First-principles data

According to PBE, Cr3O6Ti (space group R3, No. 146) has a mean density of states in a window of roughly ±0.2 eV centred on E_F of 0.411 states/eV per atom, a spin polarization near the Fermi level of -98.78 % and a maximum site-projected spin moment of 2.753 Bohr magnetons.
According to LDA, TaVWN3 (space group Amm2) (at 1.5 GPa) has a mean density of states in a window of roughly ±0.2 eV centred on E_F of 0.406 states/eV per atom.
At the LDA level, Nb3W (space group P2/m, No. 10) shows a mean density of states in a window of roughly ±0.2 eV centred on E_F of 1.016 states/eV per atom, a mean magnitude of the group velocity on the Fermi surface of 4.987 10⁵ m/s, a Hill-averaged shear modulus G_H of 45.72 GPa, an E_Hill of 128.5 GPa, a Poisson's ratio (Voigt–Reuss–Hill average) of 0.406 and a longitudinal wave velocity of the polycrystalline aggregate of 5.000 km/s.
At the PBEsol level, Cl2P2PtTi (space group P2/m, No. 10) (remark: doubtful) shows a mean density of states in a window of roughly ±0.2 eV centred on E_F of 0.281 states/eV per atom.